At the r²SCAN+rVV10 level, C19H17NS [P-1] shows a field gradient Vzz (N) of -9.65 ×10²¹ V/m², a field gradient's asymmetry (N) of 0.48, a quadrupole coupling size (N) of 4.77 MHz, a highest NQR line (N) of 4.15 MHz, a field gradient Vzz (S) of -31.7 ×10²¹ V/m² and a field gradient's asymmetry (S) of 0.55.